Compound & Symmetry & System & Method & Formation energy [eV] \\
\hline
LiBe2BO4 & No. 121 & V_O^{0} defect, O-rich & HSE & 7.33 \\
ZnTa2O6 & P42/mnm & neutral O vacancy, O-rich & r²SCAN & 5.68 \\
Li23Zr12N23 & No. 157 & V_N^{0} defect, N-rich & r²SCAN & 4.24 \\
Th5Pt2In4 & No. 55 & V_In^{0} defect, In-rich & r²SCAN & 1.79 \\
W5Re2C7 & P-6m2 & neutral C vacancy, C-rich & r²SCAN & 1.91 \\
CaSc3Rh8Ga4 & No. 221 & V_Ga^{0} defect, Ga-rich & r²SCAN & 3.83 \\
TaNiPt & No. 40 & V_Ni^{0} defect, Ni-rich & r²SCAN & 1.57 \\
Ta49Ni11Si12 & No. 89 & V_Ta^{0} defect, Ta-rich & r²SCAN & 0.15 \\
Hf2Zr3Nb3N8 & No. 229 & V_N^{0} defect, N-rich & r²SCAN & 0.50 \\
Y3InSe5 & No. 11 & V_Se^{0} defect, Se-rich & r2SCAN+rVV10 & 3.74 \\
MgSc2HfSe6 & No. 146 & V_Se^{0} defect, Se-rich & r²SCAN & 4.21 \\
ScPt5 & No. 65 & V_Sc^{0} defect, Sc-rich & r²SCAN & 5.15 \\
HgCd4TeSe4 & I-4 & neutral Cd vacancy, Cd-rich & r2SCAN+rVV10 & 2.91 \\
Ruddlesden–Popper Sr4V3O10 & - & Vac_O^{0} defect, O-rich & r²SCAN & 4.23 \\
Mg2GeO4 & No. 91 & V_O^{0} defect, O-rich & r2SCANh & 5.91 \\
NaAg3O4 & Pmmm & neutral O vacancy, O-rich & r²SCAN & 0.64 \\
MgZr2N & No. 194 & V_N^{0} defect, N-rich & r²SCAN & 4.40 \\
alpha-WB & - & V_W^{0} defect, W-rich & r²SCAN & 1.26 \\
Ba2V2O7 & No. 2 & Vac_O^{0} defect, O-rich & r²SCAN & 4.87 \\
3R-ZrCl2 & - & V_Cl^{0} defect, Cl-rich & r2SCAN+rVV10 & 4.48 \\
CaPd3S4 & No. 223 & V_S^{0} defect, S-rich & r²SCAN & 2.56 \\
La2WMoN6 & No. 5 & V_N^{0} defect, N-rich & r²SCAN & 2.66 \\
Ba10CuB5N12 & No. 12 & V_Ba^{0} defect, Ba-rich & r²SCAN & 1.62 \\
Ca2PbSnSi2O10 & P-1 & neutral O vacancy, O-rich & r²SCAN & 2.25 \\
Ta2CoIr3 & No. 109 & V_Co^{0} defect, Co-rich & r²SCAN & 2.05 \\
Hf2CN & R-3m & neutral N vacancy, N-rich & r²SCAN & 3.61 \\
AlGeSe & No. 166 & V_Se^{0} defect, Se-rich & r2SCAN+rVV10 & 4.05 \\
MgHf3N4 & Pm-3m & neutral N vacancy, N-rich & r²SCAN & 3.97 \\
LaPtSi & No. 109 & V_La^{0} defect, La-rich & r²SCAN & 4.64 \\
Cs4Li4Cu2Ga2Se5S3 & No. 5 & V_Ga^{0} defect, Ga-rich & r²SCAN & 2.56 \\
Y6WMo5O18 & No. 4 & V_Mo^{0} defect, Mo-rich & r2SCAN+U & 0.06 \\
Ge2SiN4 & No. 11 & V_Si^{0} defect, Si-rich & r²SCAN & 9.41 \\